{"formula": "aqueous cleavage of the In-O bond of In(OH)2(H2O)-OSi(OH)3 (a cluster model of a silicate of In) by acid hydrolysis with H3O⁺", "case": "hydrolysis reaction, 3 additional explicit waters, etchant concentration 1 mol/L", "xc": "LC-ωPBE-D3(BJ)/SMD//B3LYP-D4", "remark": "this method missed its lab check; includes the metal's uptake of water; the metal may hold too few waters; forms with a further bridge, which can be much lower, were left out", "product-complex free energy at 25 °C, referenced to the free reactants [kJ mol⁻¹]": -37.3}